{"formula": "cubic LaBi(100)/trigonal Si₃N₄(101̄0)", "xc": "r2SCAN+rVV10", "shortest nearest-neighbor distance across the interface [angstrom]": 2.29, "interface dipole barrier [eV]": -0.47}
{"formula": "α-silicon nitride-type Si₃N₄(0001)–Ta(110) interface", "xc": "r2SCAN+rVV10", "interfacial separation [angstrom]": 1.56}
{"formula": "HfO₂–Pt₃Nb interface", "xc": "r2SCAN", "remark": "a learned potential made the glass", "separated-electrode WF [eV]": 4.628, "unrelaxed interfacial separation energy per unit area [J/m^2]": 2.164}
{"formula": "orthorhombic Sr₂Si(100)/tetragonal Zr₃GeO₈(001)", "xc": "r2SCAN+rVV10", "W_sep [J/m^2]": 1.01, "shortest nearest-neighbor distance across the interface [angstrom]": 2.39, "interface dipole barrier [eV]": -1.42}